DFT results

Compound & Symmetry & Case & Theory & Density of states within about 0.4 eV of the Fermi level [states/eV per atom] \\
\hline
barium platinum gallium germanide Ba$_{2}$Pt$_{6}$GaGe & R-3m & K$_{\mathrm{Ba}}$, 1 out of 6 & HSE06 & 0.295 \\